DFT results

According to r2SCAN+rVV10, F₂NbSe in P4/mmm, No. 123 has an average volume per atom of 20.6 Å3/atom.
At the r2SCAN+U level, Fe₄H₂K₂Mn₇O₂₂ in P1̄, No. 2 shows an average volume per atom of 10.2 Å3/atom.
At the r2SCAN+rVV10 level, As₁₄Cs₁₀I₂MoO₃S in P1, No. 1 (non-spin-polarized) shows an average volume per atom of 36.4 Å3/atom.
According to r2SCAN+rVV10, AgBi₃ in Cmce, No. 64 has an average volume per atom of 28.4 Å3/atom.
At the r²SCAN level, Fe₅N in P2/m, No. 10 shows an average volume per atom of 11.1 Å3/atom.
According to HSE, AlAs₂GaSZn in Imm2, No. 44 has an average volume per atom of 22.0 Å3/atom.
According to r2SCAN+rVV10, AlVSeS3 in P3m1 has an average volume per atom of 19.2 Å3/atom.
According to r²SCAN, FO₃SrV in Pm, No. 6 has an average volume per atom of 15.1 Å3/atom.
At the r²SCAN level, Cu₂NiZr in C2/m, No. 12 shows an average volume per atom of 13.7 Å3/atom.
At the r2SCAN+rVV10 level, BeRh₂S₆Si in P2₁/c, No. 14 (non-spin-polarized) shows an average volume per atom of 17.2 Å3/atom.
At the r2SCAN+U level, MnO₆SrW in P2₁/c, No. 14 shows an average volume per atom of 12.5 Å3/atom.
At the r2SCAN+rVV10 level, CoPt2IrTe6 in P-1 shows an average volume per atom of 22.6 Å3/atom.